DFT results

Experimentally, ZnTe (zinc blende, F-43m) has a band gap of 2.25 eV. Calculations on zinc telluride (ZnTe) [P6_3mc, no. 186] with PBEsol+U yield a computed electronic band gap of 1.47 eV. With DFT (LDA), we obtain for LaO6Sc2Y [R32, no. 155] a harmonic average of the effective mass of holes over crystal directions of 0.798 mₑ. With MACE-MPA-0 (machine-learned potential), we obtain for Cd2MgO5Zn2 [C2/m, no. 12] (-1.5% uniaxial strain along [100]) a cell volume per atom of 11.5 Å³ per atom. Calculations on HZO (HfZrO4) [Pc, no. 7] with GW (G₀W₀@PBE) yield a computed electronic band gap of 5.34 eV. With r2SCAN+rVV10, we obtain for BiSbSe4Sn [R3m, no. 160] (remark: doubtful: it includes the strain energy of another functional's geometry) a formation energy per atom of -0.37 eV/atom. With DFT-PBE, we obtain for InPd [P-3m1, no. 164] (remark: doubtful) a mean Fermi speed of 5.720 10⁵ m/s. Calculations on CrN3NbV [P-6, no. 174] with revPBE yield an electronic DOS in a window of about ±0.4 eV centered on the Fermi energy of 0.358 states/eV per atom, a spin polarisation in the vicinity of the Fermi level of 53.26 % and a largest local spin magnetic moment μ_spin of 1.585 Bohr magnetons. Calculations on rock-salt titanium monoxide with DFT-PBE (remark: without LO-TO splitting) yield a highest-frequency Γ mode without LO–TO splitting of 389 cm-1. Calculations on Ge5PbSi3Zr [P1, no. 1] with PET-OMat-S (machine-learned potential) (remark: without LO-TO splitting) yield a highest-frequency Γ mode without LO–TO splitting of 357 cm-1. With DFT-PBE, we obtain for GeNbSi3Ti [C2, no. 5] (+1% uniaxial strain along [100], other dimensions held) (remark: doubtful: it includes the strain energy of another functional's geometry) a strain energy per atom of -2.962 meV/atom. With DFT-PBEsol, we obtain for Cd8Se5Te3 [P3m1, no. 156] (-3% biaxial strain in the (0001) plane, other dimensions held) (remark: doubtful) a strain energy per atom of 20.80 meV/atom. Calculations on F2FeO2Ti [C2/c, no. 15] with PBE+U yield a formation energy per atom of -2.97 eV/atom. With SevenNet-0 (machine-learned potential), we obtain for AlGaSb2 [R3m, no. 160] a cell volume per atom of 30.2 Å³ per atom. With PBE+D3(BJ), we obtain for Al4SSe3 [P3m1, no. 156] a bulk modulus of 31 GPa. Calculations on Cd4Te7Zn3 [Imm2, no. 44] with PET-OMAD-S+D3(BJ) (machine-learned potential) yield a cell volume per atom of 30.3 Å³ per atom. With DFT-PBEsol, we obtain for MoO6W [P4mm, no. 99] a computed electronic band gap of 0.16 eV.